Simulation summary

r²SCAN predicts that PdLuP (Pnma, No. 62) has a mass density of 10.17 g/cm^3, an energy relative to competing phases of -4 meV atom⁻¹, a cohesive energy of 5.28 eV atom⁻¹ and a density of states at the Fermi level of 0.03 per eV per atom.
r2SCAN+rVV10 gives CdPb2O2Br2 (C2/m, No. 12) a mass density of 7.46 g/cm^3, an energy relative to competing phases of -30 meV atom⁻¹ and a cohesive energy of 3.58 eV atom⁻¹.
GGA-PBE gives rock-salt SrPo a mass density of 6.05 g/cm^3 and a cohesive energy of 3.49 eV atom⁻¹. Measurements on it find a density of 6.3 g/cm³ (halite type).
GGA-PBE predicts that GaCsTe2 (C2, No. 5) has a mass density of 4.57 g/cm^3, an energy relative to competing phases of 47 meV atom⁻¹ and a cohesive energy of 2.75 eV atom⁻¹.